Formula	Symmetry	System	Functional	Result
BiKMg<sub>2</sub>Se	P2<sub>1</sub>/c, monoclinic	(102) surface	r2SCAN+rVV10	ionisation energy 3.95 eV
FeCoP2	P21/m	-	r²SCAN	calculated E<sub>g</sub> 0.00 eV
N<sub>4</sub>YZr<sub>5</sub>	C2/m, monoclinic	-	phonons alone in r2SCAN, at 300 K	electron λ<sub>mfp</sub> (300 K, r2SCAN, any SOC correction applied) 4.3 nm; intrinsic (phonon-limited) resistivity ρ<sub>e</sub>-ph at T = 300 K (r²SCAN plus SOC correction, if any) 52.01 micro-ohm cm
MgN<sub>3</sub>Zr<sub>2</sub>	Immm, orthorhombic	-	r2SCAN, for the best-conducting or the mean polarisation	lowest plasmon energy ħω_p (highest-conductivity or averaged polarization) 2.14 eV
MoS<sub>4</sub>W	P-6m2, hexagonal	-	TASK	calculated TASK band gap indirectness (E<sub>dir</sub> − E<sub>g</sub>) 0.35 eV
Ti3Rh5B2	P4/mbm	-	r²SCAN	K<sub>0</sub> 239 GPa
Ga<sub>22</sub>O<sub>5</sub>Se<sub>23</sub>	Cm, monoclinic	gap: HSE06	Meep, on r2SCAN with the gap of HSE06	best focus (BF) difference between two pitches on the photomask 5.6 nm; dense-line contrast of the mask 96.1 %
RuSc<sub>6</sub>Se<sub>2</sub>	P-62m, hexagonal	-	GGA-PBEsol	theoretical density 5.05 g cm⁻³; formation energy with respect to competing phases 43 meV atom⁻¹; total DOS at the Fermi energy 0.90 per eV per atom
GeOZr<sub>3</sub>	Cmcm, orthorhombic	-	r²SCAN	K<sub>0</sub> 159 GPa
Mg<sub>12</sub>N<sub>3</sub>Sc<sub>2</sub>	R-3m, rhombohedral	-	r²SCAN	maximum phonon frequency ω<sub>max</sub> at the Gamma point (no NAC) 644 cm^-1
Al<sub>2</sub>PSi<sub>4</sub>Y<sub>3</sub>Zn<sub>2</sub>	R3m, rhombohedral	-	r²SCAN	ΔE<sub>f</sub> -0.66 eV/atom
HfO<sub>7</sub>Sr<sub>2</sub>Ta<sub>3</sub>	I4mm, tetragonal	-	r²SCAN	K<sub>0</sub> 177 GPa